Computed values

r2SCAN molecular dynamics gives one impact of a neutral 25 eV O atom on rearranged form of bare β-Si3N4(0001) (incident along the normal, aimed at a point 0.1 Å from the highest Si atom, on a line that passes 0.10 Å from Si 0.6 Å below the top and 1.66 Å from N at the top, slab at 0 K) (remark: not checked against measurements; one trajectory, not a mean) a kinetic energy of the scattered O of 2.97 eV, a reflected O energy as a percentage of its incident energy of 11.9 %, an outgoing angle of the reflected oxygen atom with respect to the surface normal of 39 degrees and a lab-frame scattering angle of reflected O w.r.t. its incident direction of 141 degrees.